DFT results

- calcium yttrium selenide Ca4YSe5 in I4/m, no. 87, (100) face, 9.2 Å thin film: LDA (remark: doubtful) density of states N(E) averaged over approximately EF ± 0.2 eV 0.425 states/eV per atom
- Pt-Cu-Ga compound Pt2CuGa in I4/mmm, no. 139, (100) face, 4.0 Å thin film: r2SCAN mean distance to the closest neighbouring atom 2.555 Å, geometric slab thickness excluding atomic radii 2.254 Å, shortest interatomic distance d_min 2.544 Å
- ordered TiCl1.5Br1.5 in P-62m, no. 189, neutral titanium-site vacancy (V_{Ti}), 24-atom supercell, elemental reference states: rev-vdW-DF2 defect formation enthalpy ΔHf 2.53 eV
- Pd-Al compound Pd8Al in I4/mmm, no. 139, (001) face, 7.7 Å thin film: SG4 (remark: doubtful: it includes the strain energy of another functional's geometry) specific surface energy 1.96 J/m2
- scandium palladium aluminum silicide Sc3PdAl3Si2 in P31m, no. 157, silicon-site tin (Sn_{Si}), site fraction 1/6: PET-OMat-S (machine-learned potential) substitution energy E_sub 0.75 eV
- Co-Ga-Sn compound CoGaSn in F-43m, no. 216, gallium-site aluminum (Al_{Ga}), site fraction 1/8: PBEsol substitution energy E_sub -0.25 eV
- CsNa3La2Ru2O12 in P-4m2, no. 115: N12 average volume per atom 15.0 Å³ per atom
- Sc2IrInO8 in Cmmm, neutral Li interstitial, 24-atom cell, from the pure elements: r²SCAN+rVV10 defect formation enthalpy ΔHf -3.33 eV
- Ti2Pt, (100) film, about 8 Å thick, with Cu for the outermost Pt: PBEsol density of states N(E) averaged over approximately EF ± 0.2 eV 1.263 states/eV per atom
- Hf3IrAu2Al3 in P-62m, (10-10) surface, 17.3 Å film: HSE06 work function 3.63 eV
- Ca2CuO3 in Immm, Sn substituting for Ca, 1 in 10: HSE06 density of states N(E) averaged over approximately EF ± 0.4 eV 0.104 states/eV per atom
- Ti-Co-Ag-Al compound TiCoAgAl in P4mm, no. 99, (110) face, 16.1 Å thin film: SOGGA density of states N(E) averaged over approximately EF ± 0.2 eV 0.847 states/eV per atom
- NaLaHf2O6 in Imm2, neutral La-on-Hf antisite, 30-atom cell, from the pure elements: SevenNet-0 (machine-learned potential) defect formation enthalpy ΔHf 3.85 eV
- Sc-Pd-Zn compound Sc5Pd4Zn in P4/mmm, no. 123, (110) face, 9.2 Å thin film: r²SCAN+rVV10 (remark: doubtful) density of states N(E) averaged over approximately EF ± 0.2 eV 0.609 states/eV per atom
- strontium calcium tungsten nitride SrCa2WN4 in Pmn2_1, no. 31, strontium-site potassium (K_{Sr}), site fraction 1/4: PBEsol substitution energy E_sub 3.35 eV
- yttrium scandium carbide Y2ScC in C2/c, no. 15: r²SCAN-L (remark: doubtful: it includes the strain energy of another functional's geometry) ΔHf -0.28 eV/atom